Computed values

Compound & Space group & Case & Functional & Remark & Calculated band gap [eV] & measured \\
\hline
ScSeF & #12 & (001) in-plane biaxial strain of +0.75% & r2SCAN+D3(BJ) & - & 2.03 & - \\
Al2SeS & #156 & lattice fixed to that of Ga2SeS & r2SCAN+D3(BJ)-ATM & - & 1.55 & - \\
hexagonal diamond (carbon) & - & - & HSE06 & - & 4.39 & C (diamond, Fd-3m): band gap 5.48 eV (298 K) \\
TaMoCN & P-3m1 & - & r2SCAN & - & 0.00 & - \\
RbKMgO2 & I4mm & - & HSE06 & - & 2.14 & - \\
Mg2AsN3 & Cmc21 & - & DD-RSH-CAM & - & 4.97 & - \\
Ba3SrI4Br4 & #6 & - & optB88-vdW & - & 3.50 & - \\
Ni5PTe2 & #139 & - & LDA & doubtful: it relaxed to a cell whose proportions differ from the given one's by over 8% & 0.00 & - \\